Calculated properties

When a free-standing (001) slab of antipolar orthorhombic (Pbca) Hf$_{0.5}$Zr$_{0.5}$O$_2$ with 6 cation layers (indexed on a 10.0 × 5.2 × 5.1 Å cell, Hf and Zr in alternate planes, at -1.5% biaxial strain, bare) is calculated with r2SCAN+rVV10 (remark: not checked against measurements; it may have no barrier to the lower form; only metastable), the specific surface energy (mean of both faces, relative to the equally strained crystal) is 2.13 J/m2, the total energy referenced to the zero-strain bulk monoclinic phase (space group P21/c) is 611.5 meV per cation, the ΔE above the lowest-energy configuration found for the same film is 42 meV per cation and the size of the vacuum-level shift from one face to the other is 0.00 eV.